First-principles data

With r2SCAN+rVV10, we obtain for Na2Te in Fm-3m an elastic constant (C11) of 36.5 GPa, an elastic constant (C12) of 14.1 GPa and an elastic constant (C44) of 13.3 GPa.

With DFT (r2SCAN), we obtain for Tm2Al3Si2 in C2/m an elastic constant (C44) of 95.6 GPa, an elastic constant (C55) of 72.2 GPa, an elastic constant (C66) of 72.8 GPa, an elastic constant (C15) of 5.0 GPa, an elastic constant (C25) of 4.5 GPa and an elastic constant (C35) of 3.7 GPa.

With r2SCAN+rVV10, we obtain for C14H12Cl6Si2 in P-1 an elastic constant (C45) of 1.5 GPa, an elastic constant (C46) of -1.3 GPa and an elastic constant (C56) of -1.9 GPa.

With r2SCAN+U+rVV10, we obtain for FeSn2O2Cl2 in C2/m an elastic constant (C11) of 97.9 GPa, an elastic constant (C12) of 40.9 GPa, an elastic constant (C13) of 13.2 GPa, an elastic constant (C22) of 78.4 GPa, an elastic constant (C23) of 17.6 GPa and an elastic constant (C33) of 33.0 GPa.

Calculations on ordered In0.5Ga0.5F2 in C2/c with DFT (r2SCAN) yield an elastic constant (C44) of 52.7 GPa, an elastic constant (C55) of 20.3 GPa, an elastic constant (C66) of 26.2 GPa, an elastic constant (C15) of 7.7 GPa, an elastic constant (C25) of 2.0 GPa and an elastic constant (C35) of -14.3 GPa.

Calculations on Co2PdTa4S12 in C2/m with r2SCAN+rVV10 yield an elastic constant (C44) of 24.7 GPa, an elastic constant (C55) of 4.6 GPa, an elastic constant (C66) of 17.3 GPa, an elastic constant (C15) of 3.4 GPa, an elastic constant (C25) of 0.3 GPa and an elastic constant (C35) of -12.2 GPa.

Calculations on Hf3O3N2 in Cm with DFT (r2SCAN) yield an elastic constant (C11) of 338 GPa, an elastic constant (C12) of 156 GPa, an elastic constant (C13) of 98.5 GPa, an elastic constant (C22) of 328 GPa, an elastic constant (C23) of 132 GPa and an elastic constant (C33) of 320 GPa.

With DFT (r2SCAN), we obtain for ScSbO4 in P2_1/c an elastic constant (C46) of -45.0 GPa.

With DFT (r2SCAN), we obtain for Sr2InSn in P21/m an elastic constant (C44) of 30.3 GPa, an elastic constant (C55) of 19.3 GPa, an elastic constant (C66) of 25.4 GPa, an elastic constant (C15) of -5.2 GPa, an elastic constant (C25) of 1.0 GPa and an elastic constant (C35) of 1.1 GPa.

With r2SCAN+rVV10, we obtain for AgAlGeSe4 in I-4 an elastic constant (C11) of 56.3 GPa, an elastic constant (C12) of 24.5 GPa, an elastic constant (C13) of 35.2 GPa, an elastic constant (C33) of 55.1 GPa, an elastic constant (C44) of 28.2 GPa and an elastic constant (C66) of 25.2 GPa.

Calculations on MgHfNiZn in F-43m with DFT (r2SCAN) yield an elastic constant (C11) of 161 GPa, an elastic constant (C12) of 93.4 GPa and an elastic constant (C44) of 74.6 GPa.

Calculations on C16H10Br2F4N6O2 in P-1 with r2SCAN+rVV10 yield an elastic constant (C44) of 4.2 GPa, an elastic constant (C55) of 14.2 GPa, an elastic constant (C66) of 5.3 GPa, an elastic constant (C14) of 2.7 GPa, an elastic constant (C15) of -9.3 GPa and an elastic constant (C16) of -0.8 GPa.